Calculated properties

Calculations on the (01-1) face of pyroxmangite (manganese metasilicate) (terminated by O (out of MnSiO4), with Mn, O, MnSiO3 (out of MnSiO4), O, MnSi, MnO2, 2 O, MnSi2O2, O, MnO3 and MnSi2 beneath, from the bulk band edges) with DFT-HSE06 yield a VBM depth below vacuum of 6.86 eV.
Calculations on the (110) surface of AgAlTeSe [Cc] (ending in Te over Al, from the bulk band edges) with r2SCAN+rVV10 yield a VBM depth below vacuum of 5.69 eV.
Calculations on MgNiO3 (010) [Pnma, #62] (O-terminated, with Ni beneath, from the bulk band edges) with r2SCAN+U yield a VBM depth below vacuum of 7.53 eV.
With DFT-r2SCAN, we obtain for Ti2Pd2InBi (101) [I-42d, #122] (terminated by a half layer of Pd, with TiBi, Pd and TiIn beneath, from the bulk band edges) a VBM depth below vacuum of 4.24 eV.
Calculations on Rb2Gd4Cu4S9 (001) [C2/m, #12] (S-terminated, with Gd beneath, from the bulk band edges) with DFT-r2SCAN yield a VBM depth below vacuum of 5.04 eV.
Calculations on HgZn2Te3 (101) [Cc, #9] (Te-terminated, with HgZn2Te beneath, from the bulk band edges) with r2SCAN+rVV10 yield a VBM depth below vacuum of 5.24 eV.
With r2SCAN+U, we obtain for the (11-20) surface of NiGa2SnO6 [R3] (ending in O over O, O and NiGa2Sn, from the bulk band edges) a VBM depth below vacuum of 7.76 eV.
Calculations on Sb8Se3S9 (01-1) [P-1, #2] (terminated by 2 S, with Se beneath, from the bulk band edges) with DFT-HSE06 yield a VBM depth below vacuum of 6.23 eV.
With r2SCAN+U, we obtain for the (001) surface of Sr2Mn(PO4)(P2O7) [P21/c] (ending in half a plane of O over half a plane of O and P, from the bulk band edges) a VBM depth below vacuum of 7.79 eV.
With DFT-HSE06, we obtain for the (001) surface of MgFe2O4 [Cmcm] (ending in O over Fe, from the bulk band edges) a VBM depth below vacuum of 7.41 eV.
Calculations on calcium titanate (110) [Cmcm, #63] (terminated by 2 O, with O beneath, from the bulk band edges) with DFT-HSE06 yield a VBM depth below vacuum of 7.28 eV.
With DFT-HSE06, we obtain for the (10-14) surface of ScIn(BO3)2 [R-3] (ending in half a plane of O over half a plane of O and ScInB2O2, from the bulk band edges) a VBM depth below vacuum of 8.40 eV.
With r2SCAN+rVV10, we obtain for SrYAgTe3 (011) [Cmcm, #63] (Ag-terminated, with Te beneath, from the bulk band edges) a VBM depth below vacuum of 5.26 eV.
With DFT-HSE06, we obtain for hafnium selenite (001) [P2_1/c, #14] (terminated by Se (out of SeO), with O, O (out of SeO) and O beneath, from the bulk band edges) a VBM depth below vacuum of 7.47 eV.
With DFT-HSE06, we obtain for Zn2Sn2AsP3 (20-1) [C2, #5] (terminated by a half layer of As, with Sn beneath, from the bulk band edges) a VBM depth below vacuum of 5.04 eV.
With DFT-r2SCAN, we obtain for CuAuGa2O4 (10-12) [P-6m2, #187] (terminated by a half layer of O, with AuO beneath, from the bulk band edges) a VBM depth below vacuum of 5.83 eV.
With DFT-r2SCAN, we obtain for SrZn2N2 (0001) [P-3m1, #164] (Zn-terminated, with N beneath, from the bulk band edges) a VBM depth below vacuum of 4.16 eV.
Calculations on h-indium manganite (21-30) [P6_3cm, #185] (terminated by a half layer of O, with 0.5 Mn (out of MnInO), a half layer of O, Mn0.5InO2 (out of MnInO3) and MnInO3 beneath, from the bulk band edges) with r2SCAN+U yield a VBM depth below vacuum of 5.58 eV.
Calculations on tetragonal magnesium orthotitanate (100) (terminated by a half layer of O, with Mg3TiO4, 2 O and 2 Ti beneath, from the bulk band edges) with DFT-HSE06 yield a VBM depth below vacuum of 8.01 eV.
With DFT-HSE06, we obtain for rock-salt sodium bromide (100) (NaBr-terminated, with NaBr beneath, from the bulk band edges) a VBM depth below vacuum of 7.04 eV.
With DFT-HSE06, we obtain for La4Ga6O15 (100) [Ima2, #46] (terminated by a half layer of O, with La2Ga2O5 beneath, from the bulk band edges) a VBM depth below vacuum of 7.26 eV.
With DFT-HSE06, we obtain for SrAgP (10-12) [P6_3/mmc, #194] (AgP-terminated, with 2 Sr beneath, from the bulk band edges) a VBM depth below vacuum of 3.11 eV.
Calculations on MgIn2N2 (10-14) [R-3m, #166] (In-terminated, with N beneath, from the bulk band edges) with DFT-r2SCAN yield a VBM depth below vacuum of 4.05 eV.
With DFT-r2SCAN, we obtain for SrCaZnAsP (010) [Cmc2_1, #36] (Sr-terminated, with As beneath, from the bulk band edges) a VBM depth below vacuum of 2.86 eV.
With DFT-HSE06, we obtain for Ag2Al2Te3Se (110) [C2, #5] (Ag-terminated, with Te beneath, from the bulk band edges) a VBM depth below vacuum of 5.66 eV.
With DFT-r2SCAN, we obtain for Ba3Ta6Si4O26 (0001) [P-62m, #189] (Ba3O3-terminated, with 6 O beneath, from the bulk band edges) a VBM depth below vacuum of 3.70 eV.
With DFT-HSE06, we obtain for Cu2InAlS4 (110) [I-4, #82] (CuInS2-terminated, with S beneath, from the bulk band edges) a VBM depth below vacuum of 6.06 eV.
With DFT-r2SCAN, we obtain for Bi6MgNb3O18 (001) [P1, #1] (O-terminated, with O and Nb2O beneath, from the bulk band edges) a VBM depth below vacuum of 6.75 eV.
With DFT-HSE06, we obtain for the (011) surface of CaCTeO5 [Pbca] (ending in Ca over CaTeO, from the bulk band edges) a VBM depth below vacuum of 6.40 eV.
Calculations on the (11-1) surface of Ba2V2O7 [C2/m] (ending in 2 O over V, from the bulk band edges) with DFT-r2SCAN yield a VBM depth below vacuum of 7.09 eV.
With r2SCAN+U, we obtain for Ba2YMoO6 (001) [P-1, #2] (O-terminated, with 2 Ba beneath, from the bulk band edges) a VBM depth below vacuum of 2.43 eV.
Calculations on the (100) surface of HgCdTe2 [P-4m2] (ending in HgTe over CdTe, from the bulk band edges) with DFT-HSE06 yield a VBM depth below vacuum of 5.55 eV.